Task: estimate the r²SCAN result for Mo1 Ti2 Zn1 in Fm-3m.
Answer: DOS(EF) 1.01 per eV per atom

Q: What does r²SCAN give for Y3PdPt2Sn3 in P-62m?
A: The ρ × λ (worst axis) is 39.0 ×10⁻¹⁶ Ω m².

Q: What does r²SCAN give for As2 Ba1 Mn2 in I4/mmm?
A: The m* of holes parallel to the (001) plane is 1.9 m0 and the m*h,∥c is 0.48 m0.

Q: What does r²SCAN give for Fe1 Mn1 Ru1 Si1 in F-43m?
A: The interband contribution to ε2 at 3 eV is 25 and the interband contribution to ε2 at 5 eV is 8.8.